When As2 Bi1 Hg2 K2 Na2 Sb1 Sr2 (Pm, no. 6) is calculated with r²SCAN, the ΔH$_{f}$ is -0.7 eV per atom.
We ran r²SCAN+rVV10 on I1 Se1 Ti1 (P2$_{1}$/c, no. 14) and found that its ΔH$_{f}$ is -1.1 eV per atom.
When As2 Se1 Te2 (P2$_{1}$/c, no. 14) is calculated with r²SCAN+rVV10, the ΔH$_{f}$ is 0.0 eV per atom.
We ran HSE on Ca2 H2 Pt1 (P$\bar{3}$m1, no. 164) and found that its ΔH$_{f}$ is -0.6 eV per atom.
We ran r²SCAN+rVV10 on K1 P1 Sr1 (P4/nmm, no. 129) and found that its ΔH$_{f}$ is -0.9 eV per atom.
When ZnCN2 (I-4m2) is calculated with r²SCAN+rVV10, the ΔH$_{f}$ is -0.2 eV per atom.
We ran HSE on Br4 K1 Sc1 (P2$_{1}$/c, no. 14) and found that its ΔH$_{f}$ is -1.9 eV per atom.
We ran r²SCAN on Ga2 Mg1 N4 Sn1 (I$\bar{4}$2m, no. 121) and found that its ΔH$_{f}$ is -0.5 eV per atom.
We ran r²SCAN on B2 In1 Ti2 (P$\bar{6}$m2, no. 187) and found that its ΔH$_{f}$ is -0.8 eV per atom.
We ran r²SCAN+rVV10 on As1 Br1 Ga1 H1 (P3m1, no. 156) and found that its ΔH$_{f}$ is -0.4 eV per atom.
We ran r²SCAN on Be2 C7 Ti6 (R$\bar{3}$m, no. 166) and found that its ΔH$_{f}$ is -0.8 eV per atom.
When Pd1 Sn1 Ti1 (P6$_{3}$mc, no. 186) is calculated with r²SCAN, the ΔH$_{f}$ is -0.6 eV per atom.
We ran r²SCAN on As1 Ge1 Pd2 (Pmn2$_{1}$, no. 31) and found that its ΔH$_{f}$ is -0.4 eV per atom.
We ran r²SCAN on Co1 La1 Mg1 (Cmcm, no. 63) and found that its ΔH$_{f}$ is 0.0 eV per atom.
We ran HSE on La2BiTh2O3NTe (Pmm2) and found that its ΔH$_{f}$ is -2.7 eV per atom.
When Fe2Mo3O8 (P63mc) is calculated with r²SCAN+U, the ΔH$_{f}$ is -1.8 eV per atom.
When O2 Ta1 (C2/m, no. 12) is calculated with r²SCAN+rVV10, the ΔH$_{f}$ is -2.9 eV per atom.
We ran r²SCAN on Zn8(NH2)8ClF7 (P1) and found that its ΔH$_{f}$ is -1.0 eV per atom.
We ran r²SCAN on Lu2Au3Al5 (Cmc21) and found that its ΔH$_{f}$ is -0.7 eV per atom.
We ran r²SCAN+U on NaYVWO6 (P21) and found that its ΔH$_{f}$ is -2.7 eV per atom.
When ordered K$_{1.5}$Na$_{0.5}$MgGeO$_{4}$ (Pca2$_{1}$, no. 29) is calculated with r²SCAN+rVV10, the ΔH$_{f}$ is -2.2 eV per atom.
When CaC7 (Cmmm) is calculated with GGA-PBEsol, the ΔH$_{f}$ is -0.1 eV per atom.
When O3 Pb1 Zr1 (P2$_{1}$/c, no. 14) is calculated with HSE, the ΔH$_{f}$ is -2.5 eV per atom.
We ran HSE on gamma-TeO$_{2}$ (P2$_{1}$2$_{1}$2$_{1}$, no. 19) and found that its ΔH$_{f}$ is -0.9 eV per atom. Experiment gives TeO2 (P41212) a formation enthalpy of -77.1 kcal/mol, or -1.11 eV/atom (298 K).